Task: estimate the LDA result for W2O2Cl3F3 in Pm (remark: doubtful: it includes the strain energy of another functional's geometry).
Answer: alloy formation enthalpy from the Cmcm parent compounds WOF3 and WOCl3 -34.80 meV per atom